| formula | space group | method | average volume per atom [Å³ per atom] |
|---|---|---|---|
| In2CO | P4/mmm | DFT (PBE) | 13.7 |